Compound  Space group  System  Method  Remark  Result
the gas-phase dissociation AsOF → AsO + F  -  -  CCSD(T)//ωB97X-D3(BJ)  not checked against measurements  dissociation energy at 0 K 4.84 eV
the gas-phase ion-pair formation e⁻ + BMe2(NMe2) → BMe2⁺ + NMe2⁻ + e⁻  -  -  r2SCAN-D4//ωB97X-D3(BJ)  not checked against measurements  thermodynamic threshold energy at 0 K 10.58 eV
nitrogen incorporated in place of oxygen in an amorphous oxide of In, Ga and Zn in the atomic ratio 5:1:3  -  parent site O, CN = 4: Zn (2.10 Å), In (2.10, 2.12, 2.33 Å)  HISS  a learned potential made the glass; not checked against measurements, and a related check on crystals missed; a single hole may be bound too weakly; one site in one model  effective two-electron correlation energy (U_eff) 0.24 eV
gaseous WCp(CO)2(NO)  -  name: dicarbonyl(cyclopentadienyl)(nitrosyl)tungsten  binary-encounter-Bethe (BEB) theory on Hartree-Fock orbitals with an ωB97M-V threshold  not checked against measurements; Hartree-Fock's electronic state may differ from DFT's  maximum total electron-impact ionization cross section 23.0 Å²; energy of the electron-impact ionisation cross-section maximum 82 eV
a-HfO2 with a surface OH coverage of 6.7 per nm²  -  (3-aminopropyl)triethoxysilane adsorbed, lateral cell area: 1.19 nm²  r2SCAN+rVV10  not checked against measurements; one patch of a glass that a learned potential made  molecular adsorption energy (negative if bound) -2.09 eV
Pt(111) with 0.9 O per nm² on its terrace  -  etch step *Pt + *O → PtO(g) (the Pt is an adatom, and takes O from the terrace), 1.07 nm² cell  RPBE//r2SCAN+rVV10  not checked against measurements; its electronic state is in doubt  activation energy barrier 0.49 eV
(010) surface of antipolar orthorhombic (Pbca) Hf0.5Zr0.5O2  -  long axis a, bare, lowest termination found  r2SCAN+rVV10  not checked against measurements  surface energy 2.09 J/m²
CoSi2  Fm-3m  fluorite structure, [100] tension at a constant hydrostatic pressure of 4 GPa, other stress components relaxed, stress and strain relative to the hydrostatic state  RPBE  past the first instability in r2SCAN  true stress at 30% tensile strain 28.1 GPa; true stress at 32.5% tensile strain 30.2 GPa; true stress at 35% tensile strain 32.1 GPa; true stress at 37.5% tensile strain 33.6 GPa; true stress at 40% tensile strain 34.9 GPa; true stress at 42.5% tensile strain 36.0 GPa
low quartz (SiO2)  -  zirconium substitutional on silicon (Zr_Si), charge -1, spin 1/2, about C2 symmetry, nucleus: Si with 4 O at 1.60 to 1.62 Å, 4.96 Å from the atom with the most spin, mean of 2 alike  DFT-HSE06  a lower, rearranged state exists; the isotropic part lacks core polarization  isotropic HFCC of ²⁹Si -4.99 MHz; ²⁹Si anisotropic hyperfine parameter b (with A∥ = a + 2b) -0.22 MHz
wurtzite Ga0.75Sc0.25N with Gd on 16.7% of the cation sites  -  stress-free, one quasi-random Ga28Sc12Gd8N48 cell, uniform polarization reversal through the layered hexagonal structure  DFT-PBEsol  not checked against measurements  ΔE_sw (switching barrier) 158.3 meV per formula unit; ΔE between final and initial polarization states, E_final − E_initial, with dopants kept on their original sites -4.5 meV per formula unit
third transition state in the aqueous cleavage of the B-O bond of B(OH)2-OSi(OH)3 (a cluster model of borosilicate glass) by water (helped by H3PO4)  -  3 further explicit waters, etchant at 1 mol/L, associative path; at this point: B-O breaks  B3LYP-D4/C-PCM  -  B-O bond distance (bond to the leaving group) 1.824 Å; modulus of the imaginary frequency ω_i 139 1/cm
amorphous InGaZnO4 (cooled at 3 K/ps)  -  H atom (neighbours In at 1.78 Å (which has 4 O), Ga at 1.88 Å (4 O); nearest O at 2.27 and 2.56 Å) at interstitial H (charge -1; as H on metal; nearest metals In at 1.8 Å, Ga at 1.9 Å, Ga at 2.5 Å, Ga at 2.8 Å and In at 3.8 Å)  DFT-r2SCAN  such values missed their lab check, which had only other elements; a learned potential made the glass; usually not the lowest form at this charge; includes a lasting rearrangement of the glass  ²H C_Q 0.059 MHz; asymmetry parameter η of the electric field gradient tensor 0.31
hydroxylated MgO(111), with 13.1 bridging OH per nm²  -  band of the torsion of CH3 bonded to Si (mixed with the motion of the slab's own bonds; 2 modes per cell) at the reacting site after the step O-H* + SiMe3(NMe2) → O-SiMe3* + HNMe2, 0.9 nm² cell  r2SCAN+rVV10  the product may have lower forms; less sure, as it couples to atoms that were held  relative weight of the specified vibration in the band 59 %
a-InGaZnO (In:Ga:Zn = 2:1:2)  -  O atom (bonded to 3 In and 1 Zn; 3.23 Å from the defect) at an O vacancy (charge +2; the missing O was bonded to 3 In; nearest metals In at 2.2 Å, In at 2.9 Å, In at 3.0 Å, Zn at 3.1 Å and Ga at 3.6 Å)  DFT-r2SCAN  such values missed their lab check; a learned potential made the glass  ¹⁷O QCC (C_Q) -2.03 MHz; asymmetry parameter η of the electric field gradient tensor 0.26
CO(ads) on TaSi2(10-12) with Si termination  -  -  detailed balance with unit sticking on r2SCAN+rVV10//rev-vdW-DF2  the same calculation in rev-vdW-DF2 missed its lab check on binding energies  log10(k_d/s⁻¹) for desorption at 200 °C 0.5; log10(k_d/s⁻¹) for desorption at 300 °C 3.1; log10(k_d/s⁻¹) for desorption at 400 °C 4.9
e + SnF3Cl → F + SnF2Cl+ + 2e (dissociative ionization, gas phase)  -  -  PBE0-D3(BJ)//ωB97X-D3(BJ)  not checked against measurements  thermodynamic threshold energy at 0 K 13.95 eV
aqueous Si(OH)3-CH2SiH3 + HF2⁻ reaction (Si-C bond broken, SiC or SiCO cluster model)  -  no further explicit waters, etchant at 1 mol/L, associative path  LC-ωPBE-D3(BJ)/SMD//B3LYP-D4  this method missed its lab check; with so few waters the separated reactants lie too high, so the etchant seems too reactive  ΔG of the reactant complex vs. separated reactants (25 °C) 2.5 kJ/mol; relative Gibbs energy of TS1 (Si-F formation, 25 °C, separated reactants taken as zero) 48.3 kJ/mol; ΔG of the adduct intermediate with respect to the separate reactants at 25 °C 30.1 kJ/mol; G_rel(TS2) at 25 °C (Si–C bond rupture and H transfer, separated reactants = 0) 135.1 kJ/mol; relative Gibbs energy of the post-reaction complex (25 °C, separated reactants as zero) -90.3 kJ/mol
clean NiSi(010) (Pnma setting, b the shortest axis)  -  etch step CCl4(g) → CCl2 (on 2 Ni) + 2 Cl (each on 1 Si), where the CCl2 is held only through its Cl, with no bond from its C to the surface (CCl4 breaking its C-Cl bond), lateral cell area of 1.13 nm²  transition-state theory on rev-vdW-DF2//r2SCAN+rVV10  not checked against measurements; the surface is metastable, as it has a lower form  log10 of the surface reaction rate constant in s⁻¹ at 25 °C, from the adsorbed state 10.8; log10 of the surface reaction rate constant in s⁻¹ at 250 °C, from the adsorbed state 11.6; log10 of the surface reaction rate constant in s⁻¹ at 600 °C, from the adsorbed state 12.1
indium zinc oxide (amorphous, 1 In per 2 Zn)  -  O atom (bonded to 2 In and 2 Zn at 1.96 to 2.26 Å), pristine, quenched model 2  DFT-r2SCAN  such values missed their lab check; a learned potential made the glass  ¹⁷O QCC (C_Q) -3.08 MHz; asymmetry parameter η of the electric field gradient tensor 0.68
a-InGaZnO (In:Ga:Zn = 3:1:2)  -  In atom (bonded to 6 O; 3.74 Å from the defect) at an O vacancy holding two H (charge +2; as one H on metal and a hydroxyl; the missing O was bonded to 2 In, 1 Ga and 1 Zn; nearest metals In at 2.0 Å, In at 2.2 Å, Ga at 2.2 Å, Zn at 2.9 Å and Ga at 3.4 Å)  DFT-r2SCAN  such values missed their lab check, which had only other elements; a learned potential made the glass  C_Q (e²qQ/h) of ¹¹⁵In 251 MHz; asymmetry parameter η of the electric field gradient tensor 0.35
Ru2Al3  I4/mmm  N bound to the Ru vacancy, N coordinated by 5 Al, vacancy formation energy included, N referenced to N2 gas and removed Ru to elemental Ru  PBEsol on rescaled r2SCAN geometries  not checked against measurements  energy of solution ΔE_sol (ZPE not included) 1.64 eV; zero-point-corrected dissolution energy (zero-point term from r²SCAN) 1.67 eV
gas-phase dissociative ionization e⁻ + SiMe2(NC4H8) → SiMe2 + NC4H8⁺ (rearranged) + 2 e⁻  -  ligand: pyrrolidino  B2GP-PLYP-D3(BJ)//ωB97X-D3(BJ)  not checked against measurements  thermodynamic threshold energy at 0 K 8.14 eV
adsorbate layer of NH on Mo5Si3(110) with Si termination  -  simulation cell of 1.01 nm² in the surface plane  rev-vdW-DF2  not checked against measurements; the surface itself rearranges; at best metastable in rev-vdW-DF2  mean energy of formation per adsorbate from NH3(g) and H2(g) at 19.9 per nm² 0.13 eV
indium gallium oxide (amorphous, 2 In per 1 Ga)  -  O atom (bonded to 3 In and 1 Ga; 3.07 Å from the defect) at an O vacancy (charge 0; the missing O was bonded to 1 In and 2 Ga; nearest metals Ga at 2.0 Å, In at 2.1 Å, Ga at 2.3 Å, In at 2.4 Å and In at 3.2 Å)  DFT-r2SCAN  not checked against measurements; a learned potential made the glass; with the core hole its sign may differ  ΔE_B(O 1s, initial state) with respect to the pristine-film O average 0.56 eV; initial-state ΔBE(O 1s) vs. the same atom without the defect 0.26 eV
an isolated pair of neutral Zr and La atoms  -  lowest electronic state found, head-on collision, by centre-of-mass energy  scalar-relativistic r2SCAN  not checked against measurements; r2SCAN's free Zr atom has a configuration that isn't the lowest in CCSD(T); r2SCAN's free La atom has a configuration that isn't the lowest in CCSD(T)  r_min at 1 eV 1.959 Å; r_min at 3 eV 1.884 Å; r_min at 10 eV 1.725 Å; r_min at 30 eV 1.513 Å; r_min at 100 eV 1.235 Å
surface reaction CH2* → CH* + H* on the Si-terminated MnP-type RhSi(011) surface (axes b < a < c)  -  -  rev-vdW-DF2  -  C-H separation at the saddle point for the dissociating bond 1.74 Å; imaginary frequency of the transition state (magnitude, rigid slab) 769 1/cm; Q_ads^TS (Bader, net) -0.93 e; ZPE correction to E_a,fwd -0.15 eV
bare α-Al2O3(0001)  -  Al atom (bonded to 2 C and Cl, and to 3 O of the surface) of intact adsorbed AlMe2Cl, coverage 0.73 per nm²  r2SCAN ΔSCF on r2SCAN+rVV10 geometries  not checked against measurements  Al 2p3/2 core-level shift (CLS) referenced to Al coordinated by 2 C and Cl in the free AlMe2Cl molecule -0.38 eV; initial-state part of the Al 2p3/2 shift (relative to Al bonded to 2 C and Cl in gaseous AlMe2Cl) 0.97 eV; final-state (screening) part of the Al 2p3/2 shift (relative to Al bonded to 2 C and Cl in gaseous AlMe2Cl) -1.35 eV
intermediate in the aqueous oxidation of the Si-Ge bond of SiH3-GeH3 (a cluster model of SiGe) by HO2⁻  -  3 further explicit waters, etchant at 1 mol/L, multistep oxidation; at this point: adduct  B3LYP-D4/C-PCM  -  Si-Ge bond distance (bond to the leaving group) 2.565 Å; length of the new Si-O bond 1.858 Å; ∠(new ligand–central atom–leaving group) 174 deg
diamond cubic Si  -  manganese–boron defect pair (Mn_i–B_Si), charge 0, spin 2, about Cs symmetry, nucleus: Si with 4 Si at 2.35 to 2.36 Å, 4.8 Å from the atom with the most spin, mean of 2 alike  DFT-HSE06  the isotropic part lacks core polarization  ²⁹Si principal hyperfine coupling constant (smallest in magnitude) -3.10 MHz; ²⁹Si principal hyperfine coupling constant (intermediate in magnitude) -3.20 MHz; largest-magnitude principal component of A(²⁹Si) -5.34 MHz
gaseous ZrHCl  -  name: chlorohydridozirconium  ωB97X-D3(BJ)  -  Zr–H distance 1.874 Å; Zr–Cl distance 2.346 Å; Cl–Zr–H angle 126 deg
gas-phase reaction Al(C2H5)2Cp → Al(C2H5)2 + Cp  -  -  a collision-limit estimate on ωB97M-V//PBE0-D3(BJ) with Lindemann falloff  not checked against measurements  log10 of the upper limit to the rate constant in s⁻¹ at 300 °C in 100 Pa of N2 -11.9
atomic Si (one atom) on free-standing graphene with a single-ring hexavacancy lined by 6 N atoms in place of its rim carbons  -  -  rev-vdW-DF2 on r2SCAN+rVV10 geometries  barely checked against measurements  E_ads at the preferred site (vs. isolated atom, > 0 if bound) 5.21 eV